DFT results

MS0 predicts that tetragonal Sc4Co [I4/m, #87] (+1% (100) biaxial strain) has a density of states within about 0.2 eV of the Fermi energy of 1.104 states/eV per atom.

HSEsol predicts that tetragonal In2NiCu [P4/mmm, #123] (keeping the Mg2NiCu lattice) has a density of states within about 0.2 eV of the Fermi energy of 0.170 states/eV per atom and a mean Fermi velocity ⟨vF⟩ of 12.81 10⁵ m/s.

PBEsol predicts that C16 Zr2Ni [I4/mcm] (+0.75% uniaxial strain along [110]) has a density of states within about 0.2 eV of the Fermi energy of 1.034 states/eV per atom, a strain-induced change in total energy of 0.104 meV per atom and a tension-positive uniaxial stress of 0.286 GPa.

SCAN+rVV10 gives cubic AgCoP [F-43m, #216] (keeping the RhCoP lattice) a density of states within about 0.2 eV of the Fermi energy of 0.292 states/eV per atom, a mean Fermi velocity ⟨vF⟩ of 8.203 10⁵ m/s, a degree of spin polarisation around EF of 37.52 % and a largest on-site spin moment of 1.231 μ_B.

PBEsol predicts that tetragonal SrTi2Pt2 [I4/mmm, #139] has a density of states within about 0.2 eV of the Fermi energy of 0.646 states/eV per atom, a Voigt–Reuss–Hill shear modulus of 44.90 GPa, a VRH Young's modulus of 119.1 GPa, a second-order elastic constant C11 of 189.7 GPa, a second-order elastic constant C12 of 78.16 GPa and a second-order elastic constant C13 of 85.56 GPa.

PBEsol gives rutile IrO2 (-2.4% (110) biaxial strain) a density of states within about 0.2 eV of the Fermi energy of 0.453 states/eV per atom, a Drude plasma energy ħω_p averaged over directions of 3.996 eV, a direction-averaged ρλ of 11.87 10⁻¹⁶ Ω m², a strain-induced change in total energy of 30.10 meV per atom and a half-trace of the in-plane stress tensor (compression negative) of -19.94 GPa.

HSE12s+SOC gives monoclinic ordered In0.25Al0.75 [C2/m, #12] a density of states within about 0.2 eV of the Fermi energy of 0.357 states/eV per atom and a mean Fermi velocity ⟨vF⟩ of 13.46 10⁵ m/s.

r2SCAN+rVV10 predicts that tetragonal ordered Cs0.5K0.5InPb [P4mm, #99] ([100], [001] shear strain component = +1.12%) (remark: doubtful) has a density of states within about 0.2 eV of the Fermi energy of 0.175 states/eV per atom.

LDA+SOC predicts that WC-type ZrS [P-6m2, #187] has a density of states within about 0.2 eV of the Fermi energy of 0.135 states/eV per atom.

r2SCAN gives trigonal LaInAlGe2 [P3m1, #156] a density of states within about 0.2 eV of the Fermi energy of 0.364 states/eV per atom, a Drude plasma energy ħω_p averaged over directions of 3.950 eV, an ab-plane unscreened plasma frequency of 4.738 eV, a ħω_p,c of 1.385 eV, a direction-averaged ρλ of 22.03 10⁻¹⁶ Ω m² and a ρλ figure of merit for basal-plane transport of 15.67 10⁻¹⁶ Ω m².

r2SCAN+D3(BJ)-ATM gives VTa [Cmmm] (on the lattice of VMo) a density of states within about 0.2 eV of the Fermi energy of 1.450 states/eV per atom, a mean Fermi velocity ⟨vF⟩ of 4.536 10⁵ m/s, a Drude plasma energy ħω_p averaged over directions of 8.522 eV and a direction-averaged ρλ of 3.783 10⁻¹⁶ Ω m².

r2SCAN+SOC predicts that Ba2CuAl [R3m] has a density of states within about 0.2 eV of the Fermi energy of 0.796 states/eV per atom and a mean Fermi velocity ⟨vF⟩ of 2.865 10⁵ m/s.

HLE17 gives RuB [P-6m2] (+3.6% biaxial strain in the (11-20) plane, other dimensions held) a density of states within about 0.2 eV of the Fermi energy of 0.349 states/eV per atom and a mean Fermi velocity ⟨vF⟩ of 5.672 10⁵ m/s.

r2SCAN+SOC predicts that orthorhombic LaYRu2Co2B4 [C222, #21] has a density of states within about 0.2 eV of the Fermi energy of 0.251 states/eV per atom.

TASK gives rhombohedral HgO [R3m, #160] (keeping the CdO lattice) a density of states within about 0.2 eV of the Fermi energy of 0.062 states/eV per atom.

r2SCAN gives tetragonal NbRuZn2 [P4/mmm, #123] a density of states within about 0.2 eV of the Fermi energy of 0.629 states/eV per atom, a mean Fermi velocity ⟨vF⟩ of 5.271 10⁵ m/s, a Drude plasma energy ħω_p averaged over directions of 6.653 eV, an ab-plane unscreened plasma frequency of 7.394 eV, a ħω_p,c of 4.843 eV and a direction-averaged ρλ of 7.465 10⁻¹⁶ Ω m².